We ran PBE on a (0 0 1)-oriented pyrite-type iron diselenide surface (t_film = 8.6 Å) (remark: doubtful) and found that its electron affinity is 4.10 eV.
We ran PBEsol on a neutral In vacancy in monoclinic ordered In0.5Al0.5N (#8) (biaxially strained by +1% in the (10-10) plane (ordered-cell indices), supercell of 32 atoms, chemical potentials of the pure elements) and found that its defect formation energy is 6.04 eV.
When the (010) surface of Sr3As4 (Fdd2) (4.4 Å film) is calculated with PBEsol, the mean distance to the nearest neighbour is 2.755 Å, the distance between the film's outermost nuclei is 2.720 Å and the shortest distance between two atoms is 2.508 Å.
When a neutral Pd vacancy in tetragonal Pd2LaGe2 (#139) (25-atom simulation cell, with respect to the elemental phases) is calculated with r²SCAN+D3(BJ) (remark: doubtful: it includes the strain energy of another functional's geometry), the defect formation energy is 1.60 eV.
When a Sb atom occupying a Ti lattice site (site 1 of 2) in orthorhombic ordered Hf0.25Zr0.25Ti0.5O2 (#44) (on 1 of 6 sublattice sites) is calculated with PBEsol (remark: doubtful: it includes the strain energy of another functional's geometry), the substitution energy is 6.66 eV.
We ran HSE06@PBE on the (111) surface of vacancy-ordered double perovskite Rb2TeCl6 (Fm-3m) (18.3 Å film) and found that its ionization energy is 6.62 eV.
When a 2D sheet of monoclinic aluminum monoselenide (AlSe) (#12) (4-layer stack) is calculated with rev-vdW-DF2, the mean electron mass is 0.39 m_e.
We ran r2SCAN on a (1 0 0)-oriented orthorhombic PtPdSi2 surface (#31) (t_film = 3.6 Å) and found that its work function is 5.07 eV.
We ran HSE06@PBE on the (010) surface of cotunnite (PbCl2) (Pnma) (9.0 Å film) and found that its calculated band gap is 4.54 eV. Experiment gives bulk PbCl2 (orthorhombic, Pnma) a band gap of 4.88 eV (298 K).
When a (0 1 0)-oriented alpha-molybdenum digermanide surface (t_film = 3.5 Å) is calculated with r2SCAN, the ionization energy is 4.54 eV.
We ran PBE on a (1 1 0) slab of cubic mercury telluride (HgTe) (#216) (t_film = 9.2 Å) and found that its ionization energy is 4.86 eV. In the lab, HgTe (F-43m) shows an ionisation energy of 5.5 eV (photoelectric threshold).
When a neutral Rh vacancy in RhPtO4 (Cmmm) (24-atom cell) is calculated with LDA, the density of states within about 0.4 eV of the Fermi level is 0.666 states/eV per atom.
When a (0001)-oriented hexagonal Fe3Re surface (#194) (t_film = 10.0 Å) is calculated with r2SCAN (remark: doubtful), the surface energy is 3.28 J/m2.
When a (0 0 1)-oriented monoclinic ordered Hf0.5Zr0.5O2 surface (#11) (t_film = 14.3 Å) is calculated with RPBE (remark: doubtful: it includes the strain energy of another functional's geometry), the surface energy is 0.73 J/m2.
When orthorhombic ordered Ta0.5Nb0.5P (#44) is calculated with SCAN (remark: doubtful: it includes the strain energy of another functional's geometry), the energy of formation is -1.02 eV/atom.
We ran PBEsol on a neutral O interstitial in MgO (Fm-3m) (54-atom cell, Mg-rich) and found that its defect formation energy is 8.11 eV.
When rhombohedral CdPbTe2 (#166) is calculated with PET-OMAD-S (machine-learned potential), the lowest optical phonon at the zone centre (negative if imaginary) is 56.29 cm⁻¹.
When tetragonal Al4CuIr (#97) is calculated with LDA, the calculated band gap is 0.00 eV.
When a (1 1 1) slab of gold (Au) (t_film = 16.5 Å) is calculated with PBEsol+D3 (remark: doubtful: it includes the strain energy of another functional's geometry), the surface energy is 1.97 J/m2. As measured, Au (Fm-3m) has a mean surface energy of 1.35 J/m².
We ran MACE-MPA-0 (machine-learned potential) on rhombohedral ReW4 (#166) and found that its energy of formation is 0.04 eV/atom.
When a (1 1 0) slab of indium antimonide (InSb) (t_film = 11.5 Å) is calculated with PBEsol, the electron affinity is 3.98 eV. As measured, it has an electron affinity of 4.59 eV (single crystal, (110) face, photoelectric threshold minus gap).
When tetragonal ScCsBrCl2 (#123) is calculated with PBEsol, the density is 3.949 g/cm³, the mean distance to the nearest neighbour is 2.778 Å, the lattice constant a is 5.082 Å, the lattice constant c is 5.352 Å, the mean distance from Br to its 2 nearest neighbours is 2.676 Å and the mean distance from Cl to its 2 nearest neighbours is 2.541 Å.
When a 2D sheet of monoclinic ordered GaTe0.5Se0.5 (#8) (1-layer) is calculated with PBE+D3(BJ) (remark: doubtful), the ionization energy is 5.30 eV.
When monoclinic SnCdPbTe2Se (#8) is calculated with PBEsol, the density is 7.369 g/cm³, the mean distance to the nearest neighbour is 2.942 Å, the lattice constant a is 18.73 Å, the lattice constant b is 4.373 Å, the lattice constant c is 8.740 Å and the β of the conventional cell is 103.4 °.
When a 2D sheet of CdSbO3 is calculated with PBEsol, the highest zone-centre vibration of the computed cell is 645.7 cm⁻¹.
We ran r²SCAN+rVV10 on hexagonal WSnS2Se2 (#187) (remark: doubtful: the cell and its end members may not have kept one structure) and found that its energy of mixing from WSSe and SnSSe in the P-6m2 structure is 193.1 meV/atom.
We ran MACE-MPA-0 (machine-learned potential) on a neutral Si vacancy (site 2 of 4) in HfTiSi4 (P21/m) (24-atom cell, from the pure elements) and found that its defect formation energy is 1.78 eV.
We ran MACE-MPA-0 (machine-learned potential) on rhombohedral ordered Cd0.5Mg0.25Zn0.25SnO3 (#146) and found that its bulk modulus is 134 GPa.
When cubic ordered Sn0.375Si0.125Ge0.5 (#215) is calculated with PBE+D3(BJ) (remark: doubtful: it includes the strain energy of another functional's geometry), the energy of formation is 0.06 eV/atom.
We ran PBE on a (1 0 0)-oriented monoclinic AlSc2N3 surface (#12) (t_film = 13.8 Å) and found that its ionization energy is 4.08 eV.
When a (1 1 0)-oriented tetragonal MoGeSi surface (#107) (t_film = 9.2 Å) is calculated with MACE-MPA-0 (machine-learned potential), the surface energy is 1.55 J/m2.
We ran PW91 on a neutral Sn vacancy in GeSi2C2Sn (P3m1) (24-atom cell) and found that its density of states within about 0.4 eV of the Fermi level is 0.228 states/eV per atom.